DFT results

At the r2SCAN+rVV10 level, triclinic OsTe2Cl12 (P-1) shows a V/N of 27 Å³ per atom.
According to r2SCAN meta-GGA, orthorhombic In2ZrSc (Pmmm) has a V/N of 22 Å³ per atom.